Simulation summary

C9H6Cu3O9 (#11)
functional: r²SCAN+rVV10
mean Bader charge (Cu): 1.25 e
mean Bader charge (H): 0.34 e
mean Bader charge (C): 0.56 e
mean Bader charge (O): -1.20 e